Computed values

Mg6Ir5Zn (Cmmm) | r2SCAN | ΔEf -0.33 eV/atom
Ca2AuZn3Al4 (P-4m2) | r2SCAN | ΔEf -0.38 eV/atom
SrCaAgSb (F-43m) | r2SCAN+rVV10 | ΔEf -0.77 eV/atom
MgAgAu (Imm2) | r2SCAN | ΔEf -0.34 eV/atom
La2Rh4GaAs3 (P-4m2) | r2SCAN | ΔEf -1.04 eV/atom
Rb3KW2S8 (P-3m1) | r2SCAN+rVV10 | ΔEf -1.09 eV/atom
ZrMoFe4 (F-43m) | r2SCAN | ΔEf 0.02 eV/atom
Y7SbSe5 (Cmcm) | r2SCAN+rVV10 | ΔEf -1.80 eV/atom
BaRh6Ga12 (R-3m) | r2SCAN | ΔEf -0.61 eV/atom
Ta3Sb (P4/mmm) | r2SCAN | ΔEf -0.06 eV/atom
SrRhBi2 (Immm) | r2SCAN+rVV10 | ΔEf -0.58 eV/atom
Ag2Bi2PdO6 (C2/m) | r2SCAN | ΔEf -0.65 eV/atom